Computed values

At the DFT-r2SCAN level, ZrTi5O2 (space group Imm2) (remark: doubtful: the cell and its end members may not have kept one structure) shows an energy of mixing from Zr3O and Ti3O in the R-3c structure of -3.344 meV/atom.

According to DFT-r2SCAN, tetragonal CdHgMg₂Se₄ (space group I4̄2m, no. 121) has a volume of 27.7 Å³ per atom.

At the PET-OMAD-S (machine-learned potential) level, monoclinic HfPtTe₆Zr (space group Cm, no. 8) (remark: doubtful: it includes the strain energy of another functional's geometry) shows an energy of formation of -0.63 eV per atom.

According to PBEsol+U, cubic BiO₆Sr₂Ta (space group Fm3̄m, no. 225) (remark: without LO-TO splitting) has a top optical phonon of 843 cm⁻¹.

According to r2SCAN+D3(BJ)-ATM, rhombohedral ORbTl (space group R3m, no. 160) has a static permittivity of 12.0.

According to DFT-r2SCAN, Ir2NiPt2 (space group R-3m) (remark: without LO-TO splitting) has a top optical phonon of 246 cm⁻¹.

According to optB86b-vdW, orthorhombic BiK₂PbSb (space group Ima2, no. 46) (remark: doubtful: it includes the strain energy of another functional's geometry) has an energy of formation of -0.21 eV per atom.

According to PET-OMat-S (machine-learned potential), orthorhombic Ag₂GeS₂Te (space group Imm2, no. 44) has an energy of formation of -0.19 eV per atom.

At the r2SCAN+D3(BJ)-ATM level, triclinic Al₂CdI₈Zn (space group P1, no. 1) (remark: doubtful) shows a hole mass (harmonic mean over directions) of 1.849 m_e.

According to DFT-HSE06, TaNb2Mo2Rh (space group I4mm) (at 12 GPa) has a calculated band gap of 0.00 eV.

At the DFT-HSE06 level, tetragonal CsKNa₂S₂ (space group P4mm, no. 99) shows a calculated smallest direct gap of 3.421 eV.

According to TM, tetragonal AuPd₂Zn (space group I4/mmm, no. 139) has a volume of 15.0 Å³ per atom.

At the SevenNet-0 (machine-learned potential) level, rhombohedral Ba₄SrTe₅ (space group R3̄m, no. 166) shows an elastic constant C44 of 15.52 GPa, a Poisson's ratio (Hill average) of 0.355, a longitudinal speed of sound in a polycrystal of 2.692 km/s, a transverse speed of sound in a polycrystal of 1.275 km/s and an elastic Debye temperature of 122.2 K.

At the PBEsol+D3(BJ) level, monoclinic SSe₂Te₃Zn₆ (space group Pm, no. 6) (remark: doubtful: it includes the strain energy of another functional's geometry) shows an energy of formation of -0.47 eV per atom.

According to DFT-HSE06, rhombohedral BHf₂ (space group R3m, no. 160) has a volume of 16.4 Å³ per atom.

According to DFT-PBEsol, orthorhombic C₃Ir₂NPb₄Pt₂ (space group Fmmm, no. 69) has an energy of formation of 0.71 eV per atom.

According to LAK, tetragonal Co₂IrSi₃ (space group P4/mmm, no. 123) (in the Ru₂IrSi₃ lattice) has a net moment of 0.45 μB per atom.

At the DFT-PBEsol level, tetragonal AlCoCuW (space group P4mm, no. 99) shows a bulk modulus of 217 GPa.

According to AM05, orthorhombic AlMgSc (space group Imma, no. 74) has an energy of formation of -0.18 eV per atom.

According to WC, Mg3Ru (space group P63/mmc) has a density of states within about 0.2 eV of the Fermi level of 0.606 states/eV per atom.

According to DFT-HSE06, hexagonal N₅Ta₂Ti₃ (space group P6̄m2, no. 187) (in the Ta₂W₃N₅ lattice) has a net moment of 0.30 μB per atom.

According to PET-OMat-S (machine-learned potential), orthorhombic Ag₄Cd₂GaIn (space group Cmmm, no. 65) has a volume of 19.5 Å³ per atom.

At the N12 level, half-Heusler RuTeZr (+2.4% [111] uniaxial strain) shows a lowest optical phonon at the zone centre (negative if imaginary) of 178.2 cm⁻¹.

At the DFT (LDA) level, Ta3Te (space group Pm-3n) shows a volume of 17.5 Å³ per atom.

According to SCAN+rVV10, rhombohedral Al₂As₅In₃ (space group R3m, no. 160) has a calculated smallest direct gap of 0.611 eV.

According to rVV10, rhombohedral InNV₂ (space group R3̄m, no. 166) has an energy of formation of -0.54 eV per atom.

At the BEEF-vdW level, tetragonal HfN₂OZr (space group I4mm, no. 107) (+1.5% [110] uniaxial strain) shows an energy relative to the unstrained cell of 2.654 meV/atom and a uniaxial stress, positive in tension of 3.329 GPa.

According to DFT-HSE06, rhombohedral B₂GeO₆Pb (space group R3̄, no. 148) has a volume of 11.1 Å³ per atom.

At the DFT-HSE06 level, Zr4CN3 (space group Cmmm) shows a calculated band gap of 0.00 eV.

According to DFT-HSE06, SrCO3 (space group Imm2) has a density of 3.532 g/cm³, a mean distance to the nearest neighbour of 1.530 Å, a lattice constant a of 3.849 Å, a lattice constant b of 6.919 Å, a lattice constant c of 5.213 Å and a mean distance from the Sr site to its 10 nearest neighbours of 2.718 Å. In the lab, SrCO3 (Pnma) shows a density of 3.7 g/cm³ (288 to 298 K).

According to DFT (LDA), monoclinic BaNbO₆Sb (space group Cm, no. 8) has an energy of formation of -2.65 eV per atom.

According to DFT-PBEsol, hexagonal BaNiO₃ (barium nickelate) (space group P6₃mc, no. 186) (uniaxial [112̄0] strain of +3%, laterally clamped) has a lowest optical phonon at the zone centre (negative if imaginary) of 51.94 cm⁻¹.